Computed values

harmonic transition-state theory on RPBE//rev-vdW-DF2 predicts that the reaction of adsorbed AlH(CH$_3$)$_2$Br with adsorbed TiBr$_3$ to give adsorbed Al(CH$_3$)$_2$Br and adsorbed TiHBr$_3$ on Al-terminated γ-TiAl(110) (remark: close to its periodic image, so may depend on the cell's size; the barrier may be far too high, as the path may not begin at the reactant's lowest pose; only an estimate, as no saddle converged) has a log10 k$_b$ (s⁻¹ per site, unit coverages) at 300 °C of 1.5.
harmonic transition-state theory on optB88-vdW//rev-vdW-DF2 predicts that the surface reaction Ti(NH$_3$)Br$_2$_ads → Ti(NH$_3$)Br_ads + Br_ads on TiN(100), N/Ti termination (remark: the same calculation in rev-vdW-DF2 missed its lab check on barriers; a lower minimum than the products' lies just after the saddle) has a log10 k$_b$ (s⁻¹ per site, unit coverages) at 300 °C of 13.1.
harmonic transition-state theory on rev-vdW-DF2 gives TaI$_5$* → TaI$_4$* + I* on the N-terminated ε-TaN(10$\bar{1}$1) surface (remark: this method missed its lab check on barriers; it probably has a faster way to split; no saddle, as the path falls straight to the products; a reactant or product has no intact minimum; further bonds break past the saddle) a log10 k$_b$ (s⁻¹ per site, unit coverages) at 300 °C of -3.2.
harmonic transition-state theory on RPBE//rev-vdW-DF2 predicts that the reaction AlI$_2$* + CuI* → AlI$_3$* + Cu* on the Al-terminated θ-CuAl$_2$(001) surface (remark: the surface itself rearranges; the saddle is only one stage's, and another may be higher; DFT didn't follow the whole path) has a log10 k$_b$ (s⁻¹ per site, unit coverages) at 300 °C of 10.8.